DFT (LDA) predicts that Mg4O8PbSn (space group F-43m, cubic) has a bulk modulus B of 152 GPa.
PBE+D3(BJ) gives ReSTe (space group P63mc, hexagonal) a bulk modulus B of 58 GPa.